First-principles data

Within ωB97M-V/C-PCM//B3LYP-D4 with no outer waters, the reaction [Fe(C₃H₄N₂)(H₂O)₅]²⁺ + C₃H₄N₂ ⇌ [Fe(C₃H₄N₂)₂(H₂O)₄]²⁺ + H₂O in aqueous solution (ligand, in any protonation state: imidazole) (remark: the same calculation in ωB97M-V/SMD missed its lab check) is found to have a log10 of the stability constant at 25 °C of 2.5. Nb on Hf's site next to Y on Hf's site in monoclinic HfO2 (P21/c) (charge -1, spin 1/2, about C1 symmetry, nucleus: Hf with 7 O at 2.01 to 2.28 Å, 3.4 Å from the atom with the most spin) was studied in PBEsol on HSE06 geometries, where its Voronoi spin population of the atom equals 0.011 electrons. Within r2SCAN+rVV10, a P atom (bonded to 3 Co of the surface) of reacted PCl3 (split into P (on Co) and 3 × Cl (on Co)) on uncovered (0001) face of cobalt (1.19 nm⁻² coverage) (remark: other products may be lower) is found to have a shortest P–Co_surf bond distance of 2.17 Å, a largest P(adsorbate)–Co(surface) bond distance of 2.25 Å and a height above the topmost non-hydrogen atom of the adsorbate-free surface of 1.7 Å. Within PBE0-D3(BJ) on r2SCAN+rVV10 geometries, the reaction B-O + H2S → B-SH + H-O of one molecule with one B-O bond in borophosphosilicate glass with three B and two P to 14 Si (modelled as Si28B6P4O75) (at one 1.35 Å bond picked as typical, with the attacked B bonded to 3 O, and the leaving O to 1 B and 1 Si at an angle of 142° to the bond) (remark: the glass is a bond-switching model) is found to have a theoretical E_LUMO − E_HOMO at Γ for the starting cell without the molecule of 7.81 eV, a theoretical Γ–Γ gap of the periodic cell at the reactant-complex geometry of 6.48 eV, a theoretical Eg(Γ) at the transition state of 7.22 eV and a theoretical band gap Eg of the simulation cell (Γ point, product) of 6.73 eV. Within HISS, the H interstitial near the amorphous Al₂O₃/monolayer MoS₂ interface (5.7 Å from interface 2 in a-Al₂O₃, bonded to 1 O for q = +1 and to 2 Al for q = -1) (remark: one site in one model; its depth differs with its charge; the same calculation in HSE06 missed its lab check) is found to have an effective U for charge state 0 of -4.39 eV. Cu substituting for Al at the coincidence interface of NiAl(110) with bcc Ta(110) (0.70 nm² of interface per solute atom, supercell with 2:3 surface cells, rotation angle 0°, in-plane strains in Ta of 0.1% and 0.1%) was studied in DFT-r2SCAN (remark: not checked against measurements; an idealized interface, with no sites tried inside the Ta; the conductor would break within itself first), where its E_seg,FS (substitutional site in bulk NiAl, solute on the NiAl fracture surface, negative if favourable) equals 0.11 eV. Within DFT-HSE06, the point defect Fe_{Hf} in HfSiO₄ (I4₁/amd, no. 141) (net magnetization 6 μB (q = 0), 5 μB (q = -1)) (remark: the spin is unsure; from an extrapolated curve; such barriers missed their lab check, and real ones can be far lower) is found to have a classical hole-capture energy barrier from the crossing of the configuration-coordinate curves, initial charge -1 of 0.03 eV and a non-radiative hole-capture barrier by Marcus theory, starting from charge state -1 of 0.06 eV. Within DFT-r2SCAN, bulk SiGe (F-43m) in which Se substitutes for 6.25% of the Si (N_Se = 1.5×10²¹ cm⁻³) (ordered alloy, periodic neutral dopants on -43m-symmetry sites, pristine r2SCAN cell) (remark: not checked against measurements) is found to have an interatomic distance from Se averaged over its first nearest neighbors (1NN) of 2.603 Å, a displacement of the Se atom from its ideal lattice site of 0.00 Å, a ⟨dNN⟩ of the replaced atom in the pure host of 2.402 Å, an average linear lattice strain if the cell were allowed to relax of 0.405 %, a solute lattice expansion coefficient (linear strain per solute number density) of 2.77 Å3 and a theoretical band gap change due to dopant-induced lattice strain alone of 0.019 eV. The point defect Nᵢ in BN (F4̄3m, no. 216) (+1 charge state, point group D2d) was studied in DFT-r2SCAN, where its nitrogen–nitrogen bond distance in the defect centre equals 1.241 Å and its total magnetic moment (spin contribution) equals 2 μB. Within DFT-r2SCAN, Ga at an Ti site in a-Ti₃₅Al₁₅N₅₀ (site-averaged) (remark: not checked against measurements; a learned potential made the glass; some hops don't start from their lowest state; only 2 sites gave a value; sites were chosen for an easy hop of the host's atom) is found to have an Em into a neighbouring V_Ti of 0.52 eV. An O atom (bonded to 3 Ga; 2.46 Å from the defect) at an O vacancy holding one H (charge +1; as H on metal; the missing O was bonded to 3 Ga; nearest metals Ga at 1.8 Å, Ga at 2.1 Å, Ga at 2.4 Å, Ga at 3.2 Å and Ga at 3.5 Å) in amorphous-phase Ga₂O₃ was studied in LAK on r2SCAN geometries (remark: such values missed their lab check; a learned potential made the glass), where its ¹⁷O quadrupolar coupling constant C_Q equals 5.54 MHz. A Ga atom (bonded to 4 O at 1.81 to 1.93 Å) in amorphous oxide of In and Ga in the atomic ratio 1:1 (quenched sample no. 5, free of defects) was studied in LAK on r2SCAN geometries (remark: such values missed their lab check; a learned potential made the glass), where its ⁷¹Ga QCC (C_Q) equals -26.7 MHz. the Σ9 (114)[1-10] symmetric tilt grain boundary in fcc Cu (pulled along its normal at 0 K with the lateral lattice held, 54-site bicrystal 2.5 Å across at its narrowest with boundaries 12 Å apart, 450 eV cutoff, strain counted from the clean bicrystal's length, tension positive) was studied in DFT-r2SCAN (remark: a lower structure of the boundary may exist; the cell's two boundaries interact; not fully relaxed), where its σnn(ε = 15.75%) equals 10.7 GPa, its σnn(ε = 16.5%) equals 11.0 GPa and its σnn(ε = 18%) equals 10.8 GPa. N₂O adsorbed on the Ir(111) surface with 1.9 preadsorbed Cp ligands per nm² (surface cell area 1.61 nm²) was studied in RPBE//rev-vdW-DF2 (remark: the same calculation in rev-vdW-DF2 missed its lab check on clean surfaces; the layer rearranges into a lower form than its reference), where its ΔE_ads (negative for stable adsorption) equals 0.11 eV. Within r2SCAN on HSE06 geometries, Al_{La}-Ge_{La} in A-La₂O₃ (charge 0, spin 1/2, about C1 symmetry, nucleus: O with 5 La at 2.46 to 2.87 Å, 2.96 Å from the atom with the most spin) (remark: this charge is never the stable one) is found to have a nuclear quadrupole coupling constant of ¹⁷O of 0.79 MHz and a Voronoi spin population of the atom of 0.056 electrons. Within DFT-PBEsol, Na-Y co-doped wurtzite ZnO with 16.7% Na and 16.7% Y on the cation sites (fully relaxed Zn₃₂Na₈Y₈O₄₈ supercell, one special quasi-random structure) (remark: not checked against measurements) is found to have an ε⊥^S (static, E ⊥ c) of 13.09 and a static k value along c at fixed strain of 15.40. gaseous ReOF3 (name: trifluorooxorhenium) was studied in binary-encounter-Bethe (BEB) theory on G0W0 levels//ωB97X-D3(BJ) (remark: not checked against measurements), where its total electron-impact ionization cross section at 100 eV equals 9.41 Å², its total electron-impact ionization cross section at 200 eV equals 8.51 Å², its total electron-impact ionization cross section at 500 eV equals 5.57 Å² and its total electron-impact ionization cross section at 1000 eV equals 3.53 Å². the reaction 5 Ti(CH3)2Cp2(g) + 6 SiH3Cl(g) → Ti5Si3(s) + 10 CpH(g) + 3 SiH2Cl2(g) + 5 C2H4(g) + 6 H2(g) was studied in rev-vdW-DF2 (remark: this method missed its lab check, putting depositions too far uphill), where its reaction energy (electronic) equals 7.45 eV, its Gibbs free energy of reaction at 200 °C and 1 bar partial pressure of each gas equals -2.07 eV, its Gibbs free energy of reaction at 300 °C and 1 bar partial pressure of each gas equals -3.91 eV and its Gibbs free energy of reaction at 400 °C and 1 bar partial pressure of each gas equals -5.70 eV. The band of the N-H stretch of weakly hydrogen-bonded NH bonded to two Si (the higher in wavenumber of 2 such; one mode per cell) at the reacting site before the step N-HfCl3* + NH3 → N-HfCl2(NH2)* + HCl (earlier: HfCl4 binds at N-H and loses Cl as HCl) on β-Si₃N₄(0001) with NH₂ and NH coverages of 6.0 and 6.0 nm⁻² (cell area 1.5 nm²) was studied in r2SCAN+rVV10 (remark: such values missed their lab check in r2SCAN+rVV10; rough for a hydrogen-bonded group), where its anharmonic wavenumber estimated from a Morse potential equals 3328 cm⁻¹. Within optB88-vdW//rev-vdW-DF2, the reaction Sc(N(CH3)2)3* → Sc(N(CH3)2)2* + N(CH3)2* on Al/Sc-terminated Al3Sc(111) precovered with 5.4 C2H5 per nm² (2.03 nm² cell) (remark: the same calculation in rev-vdW-DF2 missed its lab check on clean surfaces' barriers; the layer rearranges into a higher form than its reference, and a lower one may exist; it binds differently on the clean surface) is found to have an ETS(covered) − ETS(clean), both relative to the gas phase of 2.77 eV. Within r2SCAN+rVV10, an SnS-type monolayer of GeTe (in a form with the cell's two metals shifted opposite ways, on the polar form's lattice) (remark: not checked against measurements; the gap closes, so it's sensitive to the k-mesh) is found to have a ΔE vs. the polar structure of 116.67 meV per 4-atom cell. Within HISS, the point defect Hᵢ in rutile TiO₂ (P4₂/mnm, no. 136) (net magnetization 0 μB (q = +1), 1 μB (q = 0)) (remark: depends on the cell's size; the host also self-traps holes; such barriers missed their lab check, and real ones can be far lower) is found to have a classical hole-capture energy barrier from the crossing of the configuration-coordinate curves, initial charge 0 of 1.37 eV. Within r2SCAN molecular dynamics, one impact of a neutral 15 eV Ar atom on rearranged form of amorphous Al2O3 with F (incident along the normal, aimed at a point 0.1 Å from the highest Al atom, on a line that passes 0.84 Å from F 1.3 Å above the top and 0.10 Å from Al at the top, slab at 0 K, depths below the host's highest atom, negative above it) (remark: one trajectory, not a mean; a learned potential made the glass) is found to have a lattice kinetic energy of the slab at time 53.5 fs of 7.15 eV, a lattice kinetic energy of the slab at time 85.4 fs of 6.60 eV, a lattice kinetic energy of the slab at time 121.3 fs of 5.25 eV, a lattice kinetic energy of the slab at time 151.6 fs of 5.55 eV, a lattice kinetic energy of the slab at time 183.2 fs of 5.36 eV and a lattice kinetic energy of the slab at time 225.2 fs of 5.44 eV. Within HSE06 band edges on the r2SCAN+rVV10 line-up, a shorted capacitor of polar (Pca21) ZrO2 (001) on Ti-ended TiN(111) and under Mo(110) (8 cation planes thick, rock-salt TiN and bcc Mo strained to fit the film, abrupt single-domain model, polarization counted from cubic fluorite, polarized toward the top interface) (remark: this method missed its lab check) is found to have an n-type Schottky barrier with polarisation pointing away from the interface of 1.29 eV, a Schottky barrier for electrons ΦBn (P toward the contact) of 1.92 eV, a depth of the valence-band maximum below the electrode Fermi level (P away from the interface) of 4.26 eV and a hole Schottky barrier height with polarization pointing toward the interface of 3.64 eV.